First-principles data

PBE run on Bi2 Fe1 La1 O6 (R3) finished: magnetic moment = 0.50 μ_B/atom
PBE run on pyrite IrO2(110) surface, 6.9 Å thin film finished: E_vac − EF = 5.06 eV
PBEsol run on delta′-Ti2N (I41/amd), (001) surface, 11.0 Å film finished: mean NN distance = 2.040 angstrom, film thickness (nucleus to nucleus) = 9.024 angstrom, shortest interatomic distance d_min = 2.005 angstrom
r2SCAN run on HfMoN2 (P-6m2), (11-20) surface, 5.4 Å film finished: DOS near EF (about ±0.2 eV) = 0.234 states/eV per atom
r2SCAN+D3(BJ) run on BaSnF4 (P4/nmm), neutral Sn vacancy, 24-atom cell finished: mean radial shift ⟨Δr⟩ of the defect's first neighbours (negative if inward) = 0.132 angstrom, maximum displacement of a host atom from its unrelaxed position = 2.194 angstrom
MS2 run on Cd1 S3 Se3 Zn5 (P3m1), P dopant on a S site (site 2 of 3), 1/9 substitution (remark: doubtful: the moment doesn't fit the electron count, so bands are partly filled on this k-mesh) finished: M_tot per cell = 0.556 Bohr magnetons, highest spin magnetic moment among all atomic sites = 0.080 Bohr magnetons
SevenNet-0 (machine-learned potential) run on Al2 Ga2 Lu3 O12 Sc1 (R3) finished: ΔEf = -3.02 eV atom⁻¹
LDA (VWN) run on S1 Se1 Sn1 (P3m1), 2D sheet, layer count 4 finished: conduction-band effective mass = 0.35 m₀
PET-OMat-S (machine-learned potential) run on Heusler VMn2Al (Fm-3m), In dopant on an Al site, 1/8 substitution finished: energy of substitution = 1.94 eV
WC run on rocksalt SrO(001) surface (Fm-3m), 15.6 Å thin film finished: ionisation energy = 3.63 eV
LDA run on CaGa2 (P63/mmc), (10-10) surface, 11.5 Å film (remark: doubtful: the cells may differ in a second way, such as a distortion that only some of them made, so their differences needn't come from the stated change) finished: DOS near EF (about ±0.2 eV) = 0.650 states/eV per atom
PBE0@PBE run on tetragonal TlSe(101) surface (I4/mcm), 5.4 Å thin film finished: conduction band minimum below the vacuum level = 3.96 eV
PBE run on Co1 Ni2 Si6 (P-3m1), neutral Si-on-Co antisite, supercell of 36 atoms finished: DOS near EF (about ±0.4 eV) = 0.301 states/eV per atom
PBE run on Al1 As1 Ga1 In4 P5 (Cm) finished: average volume per atom = 24.9 Å³/atom
rev-vdW-DF2 run on C1 Ge1 Si9 Sn1 (Cm) (remark: doubtful: it includes the strain energy of another functional's geometry) finished: ΔH_mix relative to SnGe2Si9 (Cm) and SnC2Si9 (Cm) = 3.874 meV per atom
r2SCAN run on L10 NiFe (P4/mmm), (110) surface, 5.2 Å film finished: DOS near EF (about ±0.2 eV) = 0.856 states/eV per atom, spin polarization around the Fermi energy = -72.26 %, highest spin magnetic moment among all atomic sites = 3.224 Bohr magnetons
r2SCAN run on Ge1 Si3 Sn2 (Cm) finished: theoretical band gap Eg = 0.33 eV
PBE run on Al1 La2 Pt1 Si2(100) surface (Imm2), 6.4 Å thin film finished: DOS near EF (about ±0.2 eV) = 0.809 states/eV per atom
PBEsol run on TiSiC2 (P63mc) finished: ΔEf = -0.09 eV atom⁻¹
PBEsol run on Cd1 Mg1 O4 Zn2 (Pm), P dopant on an O site (next to 1 Cd, 2 Mg and 1 Zn), 1/16 substitution finished: a-axis length = 5.905 angstrom, cell parameter along the b axis = 3.363 angstrom, c = 5.524 angstrom, avg. dopant–NN distance (4 neighbors) = 2.422 angstrom, lattice volume change on a per-atom basis = 2.262 %
PBE run on TiSiCSn (P3m1) finished: density = 4.693 g/cc, mean NN distance = 2.226 angstrom, a-axis length = 3.366 angstrom, c = 14.91 angstrom, average distance d_avg from Ti to the 3 nearest atoms = 2.651 angstrom
r2SCAN+rVV10 run on Br1 P1 V1 (P63mc), 2D sheet, layer count 2 (remark: doubtful) finished: E_vac − EF = 5.45 eV
PBEsol run on I4 Li3 Na1 (Pm-3m) finished: incompressibility = 21 GPa
PBEsol run on fcc Ru(111) surface, 10.9 Å thin film finished: E_surf = 2.79 J/m²